Within r2SCAN+rVV10, monoclinic Na2Ca3PaTe6 (C2/m, no. 12) is found to have a DOS effective mass md* of the conduction band of 6.9 m0, a NC (300 K) of 4.5e+20 per cm³, a gap to the next-higher conduction band in the same spin channel of 0.01 eV, a hole DOS mass mdh of 20 m0, a hole effective density of states (Nv) at 300 K of 2.2e+21 per cm³ and an energy separation to the next valence band of the same spin of 0.88 eV. monoclinic Ba5RhBr5 (C2/m, no. 12) was studied in r2SCAN+rVV10, where its DOS effective mass md* of the conduction band equals 4.6 m0, its NC (300 K) equals 2.5e+20 per cm³, its gap to the next-higher conduction band in the same spin channel equals 0.00 eV, its mh equals 0.99 m0, its hole DOS mass mdh equals 1.3 m0 and its hole effective density of states (Nv) at 300 K equals 3.5e+19 per cm³. tetragonal KInSnCl4 (I4mm, no. 107) was studied in r2SCAN+rVV10, where its DOS effective mass md* of the conduction band equals 1.5 m0, its NC (300 K) equals 4.8e+19 per cm³, its E_CB2 − E_CB1 equals 0.00 eV, its mh equals 0.25 m0, its hole DOS mass mdh equals 0.88 m0 and its hole effective density of states (Nv) at 300 K equals 2.1e+19 per cm³. Within r2SCAN, triclinic Ag2C2O5 (P1, no. 1) is found to have a DOS effective mass md* of the conduction band of 0.63 m0, a NC (300 K) of 1.3e+19 per cm³, an E_CB2 − E_CB1 of 2.19 eV, a mh of 3.1 m0, a hole DOS mass mdh of 5.5 m0 and a hole effective density of states (Nv) at 300 K of 3.2e+20 per cm³.